Calculated properties

At the DFT-HSE06 level, Ir substituting for Si (IrSi) in beta-N4Si3 (charge +1) (remark: its small supercell probably lowers the symmetry) shows an on-site force constant of Ir along the softest direction of 20.5 eV/Å², an on-site IFC of Ir (intermediate axis) of 42.1 eV/Å² and an on-site force constant of Ir along the stiffest direction of 55.4 eV/Å². At the DFT-r2SCAN level, a substitutional Ir impurity (IrC) in cubic diamond (C) (charge -1) shows an on-site force constant of Ir along the softest direction of 54.5 eV/Å², an on-site IFC of Ir (intermediate axis) of 54.5 eV/Å² and an on-site force constant of Ir along the stiffest direction of 63.4 eV/Å².